Computed values

thermal ALD of RuSi on Ru/Si-terminated CsCl-type RuSi(110) from [RuCl2(CO)3]2, then SiHCl3, then H2 (doses: 10 Pa for 2 s then 100 Pa for 10 s then 100 Pa for 10 s, with 5 s purges) was studied in a mean-field microkinetic model on optB88-vdW//rev-vdW-DF2 (worse than guessing on published processes) (remark: this model missed its lab check; growth from the precursor alone may be false; the model has no sink for the precursor's carbon, so any that stays limits growth; no sign that the precursor is stable; some by-products' volatility is assumed; a dose's limit may be the assumed depth at some temperatures), where its highest temperature of the ALD window (scanned from 50 to 400 °C) equals 350 °C.

Within transition-state theory on RPBE with PBEsol's prefactor, a single Ru adatom at a type-A step edge (square microfacet) of Ru(0001) with every third edge atom replaced by Mg (remark: the same calculation in r2SCAN+rVV10 missed its lab check on barriers; the adatom is metastable, as it's lower once it enters or rearranges the surface; the added element's arrangement is assumed) is found to have a rate per path of descending the step by a hop (25 °C) of 0.027 s⁻¹, a rate per path of descending the step by a hop (100 °C) of 19 s⁻¹, a rate per path of descending the step by a hop (250 °C) of 34000 s⁻¹ and a rate per path of descending the step by a hop (400 °C) of 2.2e+06 s⁻¹.

the gas-phase reaction SiH3(OMe) → SiH4 + HCHO was studied in ωB97M(2)//PBE0-D3(BJ) (remark: not checked against measurements), where its activation enthalpy at 298 K (one step) equals 312.8 kJ/mol.

the reaction PF* → F* + P* on Si-terminated PtSi(011) (axes b < a < c) was studied in harmonic transition-state theory on optB88-vdW//rev-vdW-DF2 (remark: the same calculation in rev-vdW-DF2 missed its lab check on barriers), where its log10 of the forward rate constant in s⁻¹ (200 °C) equals 8.8, its log10 of the forward rate constant in s⁻¹ (300 °C) equals 9.4, its log10 of the forward rate constant in s⁻¹ (400 °C) equals 9.8 and its log10 of the backward rate constant in s⁻¹ (300 °C, per site at unit coverages) equals -1.6.